* normal As-As bond close to the interface between Al2O3 and the As-terminated In0.5Ga0.5As(001) surface, 1.2 Å into the In0.5Ga0.5As from interface 2, the lower As-terminated (001) face of In0.5Ga0.5As against Al2O3, at a site bonded to 1 Al + 1 As + 1 Ga + 1 In, Fermi level at the VBM of In0.5Ga0.5As: r2SCAN (remark: one site in one model; includes a wider rearrangement of the stack; not checked against measurements) formation energy from the neutral site as built (charge +1) 0.40 eV